Simulation summary

## magnesium- and titanium-codoped wurtzite GaN, with 8.33% and 8.33% of cation sites occupied, respectively, zero stress, one Ga40Mg4Ti4N48 special quasirandom structure (SQS), single-domain
DFT-PBEsol results
remark: not checked against measurements
elastic constant C11: 313 GPa
elastic constant C12: 129 GPa
elastic constant C13: 100 GPa
elastic constant C33: 321 GPa
elastic constant C44: 82 GPa

## Ni in Fm-3m, cubic, H_i diffusion, path: the lowest for long-range travel
DFT-PBEsol results
remark: the same calculation in RPBE missed its lab check
migration volume ΔV_m = ∂E_m/∂P: 1.0 Å^3
lowest slope of migration energy vs. tensile biaxial strain in the (111) plane among hop orientations: -59 meV/%
highest slope of migration energy vs. tensile biaxial strain in the (111) plane among hop orientations: -8 meV/%
slope of the hopping barrier versus tensile strain for uniaxial loading along [100]: -4 meV/%

## monoclinic ZrO2 in P21/c, Mg on Zr's site, charge -2
DFT-r2SCAN results
remark: such values missed their lab check, which had only other elements
Zr 3d initial-state CLS (binding-energy scale, perfect-crystal reference) of one atom at a distance of 3.2 Å from the defect centre: -0.50 eV
initial-state Zr 3d core-level binding-energy shift relative to the perfect crystal (single atom 3.4 Å from the defect center, lower value of the 2 inequivalent sites at that distance): -0.49 eV
Zr 3d BE(defective) − BE(pristine), initial state only, 2-atom mean for the higher-valued of 2 kinds of site at 3.4 Å from the defect centre: -0.39 eV
initial-state Zr 3d core-level binding-energy shift relative to the perfect crystal (single atom 3.5 Å from the defect center, lower value of the 2 inequivalent sites at that distance): -0.50 eV
initial-state Zr 3d core-level binding energy shift relative to the pristine crystal for an atom 3.5 Å from the defect center (higher value of 2 inequivalent site types at that distance): -0.40 eV
Zr 3d initial-state CLS (binding-energy scale, perfect-crystal reference) of one atom at a distance of 3.6 Å from the defect centre: -0.44 eV

## the second intermediate in the aqueous cleavage of the In-P bond of In(OH)2(H2O)-PH2 (a cluster model of InP) by acetic acid, 3 further explicit waters, etchant at 1 mol/L, a path on which the metal first binds the new group; at this point: with the bond whole and a new group other than water on the metal
B3LYP-D4/C-PCM results
In-P bond distance (bond to the leaving group): 2.726 Å

## wurtzite MgSe, 180° domain wall, (10-10) wall plane, zigzag polarity-inversion boundary (IDB*), +3% strain along both axes perpendicular to the polar axis
r²SCAN+rVV10 results
remark: this method missed its lab check
interfacial expansion normal to the DW: 6 pm

## amorphous In-Ga-Zn-O (In:Ga:Zn = 1:4:1), Ga atom (bonded to 4 O; 2.54 Å from the defect) at an O vacancy (charge +2; the missing O was bonded to 1 In and 2 Ga; nearest metals Ga at 2.1 Å, Ga at 2.3 Å, Ga at 2.5 Å, In at 2.9 Å and Ga at 2.9 Å)
DFT-r2SCAN results
remark: such values missed their lab check; a learned potential made the glass; the sign means little, as η is near 1
gallium-71 quadrupolar coupling C_Q: -7.1 MHz
quadrupole asymmetry parameter η: 0.96

## [Ge(OH)6]²⁻(aq), octahedral coordination, spin singlet
B3LYP-D4/C-PCM with 12 explicit outer waters results
Ge–O(H) bond length (avg.): 1.918 Å
average number of H-bonds donated to outer-shell waters: 3.3
⟨n_HB⟩ accepted from outer-shell waters: 10

## HfZrO4 in Pc, interstitial O next to interstitial O, polar orthorhombic phase, Hf and Zr in alternate (001) planes, charge +1, spin 1/2, about C1 symmetry, nucleus: Zr with 7 O at 2.04 to 2.25 Å, 2.18 Å from the atom with the most spin
DD-PBE0 on HSE06 geometries results
remark: this charge is never the stable one; the isotropic part lacks core polarization
⁹¹Zr anisotropic hyperfine coupling constant b (A∥ = a + 2b): -0.70 MHz

## amorphous In-Ga-Zn oxide (In:Ga:Zn = 5:1:3), O atom (bonded to 3 In and 1 Zn; 3.74 Å from the defect) at interstitial H (charge +1; as a hydroxyl; nearest metals In at 2.5 Å, In at 2.7 Å, Zn at 2.8 Å, In at 2.9 Å and In at 3.0 Å)
HSE06 on r²SCAN geometries results
remark: such values missed their lab check; a learned potential made the glass
nuclear quadrupole coupling constant C_Q of ¹⁷O: -2.01 MHz

## isolated neutral Be–Kr atom pair, lowest-energy state found, separate α and β spatial orbitals
scalar-relativistic r²SCAN results
number of unpaired electrons (n_α − n_β) at r = 0.35 Å: 2
number of unpaired electrons (n_α − n_β) at r = 0.4 Å: 2
number of unpaired electrons (n_α − n_β) at r = 0.45 Å: 2
number of unpaired electrons (n_α − n_β) at r = 0.5 Å: 2
number of unpaired electrons (n_α − n_β) at r = 0.6 Å: 2
number of unpaired electrons (n_α − n_β) at r = 0.7 Å: 0.00

## gaseous TaCl3(OMe), name: trichloro(methoxo)tantalum
ωB97M-V//ωB97X-D3(BJ) results
remark: not checked against measurements; spin-contaminated
adiabatic electron affinity: 1.64 eV
anion vertical electron detachment energy (VEDE): 2.46 eV

## Sc2MgGa2 in P4/mbm, r2SCAN structure
DFT-r2SCAN results
(ρ₀λ)_a, constant mean free path: 22.1 ×10⁻¹⁶ Ω m²
ρλ along the c axis at constant λ: 11.1 ×10⁻¹⁶ Ω m²
constant-mean-free-path ρλ (harmonic mean over the three principal axes): 16.7 ×10⁻¹⁶ Ω m²

## interstitial H in non-crystalline In-Ga oxide of metal ratio In:Ga = 1:2, site average
DFT-HSE06 results
remark: a learned potential made the glass; not checked against measurements; in r2SCAN it would probably ionise first at some sites
smallest activation energy for an elementary H jump between metal cations, charge state -1: 0.91 eV

## amorphous In-Ga-Zn-O (In:Ga:Zn = 2:3:1), O atom (bonded to 3 In and 1 Ga; 2.96 Å from the defect) at interstitial H (charge -1; as a hydroxyl; nearest metals Ga at 2.5 Å, In at 2.5 Å, Ga at 2.6 Å, Ga at 3.0 Å and Ga at 3.0 Å)
DFT-r2SCAN results
remark: such values missed their lab check; a learned potential made the glass; it may ionize in a larger cell; metals trap two of the electrons, and in HSE06 such forms are almost never as stable as charge +1
nuclear quadrupole coupling constant C_Q of ¹⁷O: 3.22 MHz
quadrupole asymmetry parameter η: 0.60

## Si0.5Ge0.5(100)-(2×1), with one H on each dimer atom, N atom (in C6H18N3Sn; bonded to 2 C and Sn; one of 3 alike) of reacted Sn(NMe2)4 (split into C6H18N3Sn (on Ge) and C2H6N (on Si)), coverage 0.82 per nm²
r²SCAN on r²SCAN+rVV10 geometries results
remark: one random arrangement of the alloy; other products may be lower
ground-state partial charge on N from Bader analysis: -1.23 e
net Bader charge of the core-ionized nitrogen atom, core-hole charge included: -1.17 e
adsorbate Bader electron gain in the core-hole state (overstates charge transfer): 0.33
difference between the highest and lowest initial-state N 1s shifts of like atoms: 0.35 eV

## an adatom of Sc on free-standing monolayer 2H-WS2
r²SCAN+rVV10 + spin-orbit coupling results
remark: such values missed their lab check
double donor level (+2/+1) above E_v: -0.16 eV
double donor level (+2/+1) below E_c: 1.87 eV
Fermi-level position of the +2/+1 charge-state transition, with the vacuum level as zero: -5.88 eV
donor level (+1/0) above E_v: 1.12 eV
donor level (+1/0) below E_c: 0.59 eV
Fermi-level position of the +1/0 charge-state transition, with the vacuum level as zero: -4.60 eV

## amorphous InGaZnO4 (cooled at 3 K/ps), H atom (of a hydroxyl; nearest O at 0.982 and 1.85 Å; its O has Ga at 1.95 Å (which has 5 O), In at 2.14 Å (6 O)) at interstitial H (charge +1; as a hydroxyl; nearest metals Ga at 2.3 Å, Ga at 2.7 Å, In at 2.8 Å, Zn at 2.9 Å and In at 3.0 Å)
DFT-r2SCAN results
remark: such values missed their lab check, which had only other elements; a learned potential made the glass; includes a lasting rearrangement of the glass
C_Q(²H): 0.244 MHz
quadrupole asymmetry parameter η: 0.04

## quartz (O2Si) in P3_221, trigonal, substitutional Cr on the Si site (CrSi), N↑ − N↓ equivalent to 2 μB at q = 0 and 3 μB at q = -1
HISS results
remark: such values missed their lab check
energy released on relaxing charge state 0 from the equilibrium geometry of charge state -1 to its own: 1.73 eV
dimensionless Huang–Rhys coupling constant S for the defect relaxing in charge state 0 from its charge -1 geometry: 56
ħω_eff, charge state q = 0, along the 0/-1 configuration coordinate: 26 meV
energy released on relaxing charge state -1 from the equilibrium geometry of charge state 0 to its own: 1.74 eV
dimensionless Huang–Rhys coupling constant S for the defect relaxing in charge state -1 from its charge 0 geometry: 52
ħω_eff, charge state q = -1, along the 0/-1 configuration coordinate: 29 meV

## bare W(110), reaction Hf(NMe2)4 → C8H23HfN4* + H* (by C-H scission; Hf(NMe2)4 = tetrakis(dimethylamido)hafnium) at a full inhibitor layer of 1,2,4-triazole (bound by triazole → C2H3N3*; 2.7 per nm²), less one molecule per cell,, 1.48 nm² cell, gas at 10 Pa
transition-state theory on optB88-vdW//r²SCAN+rVV10 results
remark: not checked against measurements; with estimated vibrations
log10 of the site-normalized net reaction rate in s⁻¹ at 150 °C, with competing channels neglected: 2.0
log10 of the site-normalized net reaction rate in s⁻¹ at 250 °C, with competing channels neglected: 2.7
log10 of the site-normalized net reaction rate in s⁻¹ at 350 °C, with competing channels neglected: 1.2

## OH-terminated disordered RuO2 layer on Ru(0001) at 3.8 OH/nm², modelling native ruthenium oxide, reaction O-H* + RuO4 → O-RuO3(OH)*, supercell area of 1.57 nm²
RPBE//r²SCAN+rVV10 results
remark: r2SCAN+rVV10 missed its lab check on barriers; a structure isn't fully relaxed; includes a rearrangement of the surface; its electronic state is in doubt; one patch of a glass that a learned potential made
activation barrier from the adsorbed state: 0.69 eV

## electron-induced loss of a singly charged hydrogen cation from gas-phase HfH2 leaving neutral HfH and 2 free electrons
ωB97M-V//ωB97X-D3(BJ) results
remark: not checked against measurements; spin-contaminated
thermodynamic threshold (T = 0 K): 16.34 eV

## Cl-doped Σ9 (221)[1-10] symmetric tilt grain boundary in fcc Cu, replacing Cu, 1.3 solute atoms per nm²
LAK + Landauer transport results
remark: the same calculation in r2SCAN missed its lab check on pure metals' clean boundaries; may not be converged
change in specific resistance relative to the clean grain boundary: 0.2 fΩ m²
RA: 0.453 fΩ m²
average reflection probability R: 34.0 %
Landauer conductance per unit area: 0.7509 ×10¹⁵ S/m²

## SiCl2OC(CH3)(CHC(CH3)(O))(a) fragmentation to acac(a) + SiCl2(a) on (011)-oriented IrSi with a terminating layer of Si (axes chosen so that b < a < c), acac: acetylacetonate
rev-vdW-DF2 results
remark: this method missed its lab check
energy barrier for the surface reaction from the adsorbed initial state: 0.78 eV

## gas-phase dissociative electron attachment e⁻ + Ta(NtBu)F → Ta(NtBu)⁻ + F
r²SCAN-D4//ωB97X-D3(BJ) results
remark: not checked against measurements
thermodynamic threshold (T = 0 K): 5.77 eV